Calculated properties

## wurtzite CdSe, +2.25% [112̄0]/[0001] shear strain
GGA-PBEsol results
calculated bandgap: 0.52 eV
measured: unstrained CdSe (P63mc): band gap = 1.7 eV (300 K)

## Cs₂H₂Te (C2/c, monoclinic), under biaxial strain of -1% in the (010) plane
HSE results
calculated bandgap: 3.48 eV

## C8H24Cl2CuN4O8 (P-1)
PBEsol+D3(BJ) results
remark: doubtful: the cells may be in different spin or electronic states, so their differences needn't come from the stated change
calculated bandgap: 0.82 eV

## Al₄BaO₇ (C2/c, monoclinic), uniaxial strain ∥ [001]: +3.6%
DD-r²SCANH results
calculated bandgap: 7.50 eV

## CaBNO₅ (P3₁21, trigonal)
r²SCAN0 results
calculated bandgap: 6.33 eV

## NiPt₂La₃Mg₃ (P6̄2m, hexagonal)
r²SCAN results
calculated bandgap: 0.00 eV

## C₁₀H₈Cl₂CuI₂N₂ (P1̄, triclinic), uniaxial strain ∥ [100]: +0.5%
HSE06+D3(BJ) results
calculated bandgap: 2.97 eV

## TaBiPb₂O₆ (C2/m, monoclinic), ε_biax = -3% in the (100) plane, all other strains zero
HSE06@PBE results
calculated bandgap: 2.52 eV